DFT results

## Na5Mg6Zn4Al5S20 (space group Pc)
r²SCAN results
strain at the best simple match to InP(001): 20.7 %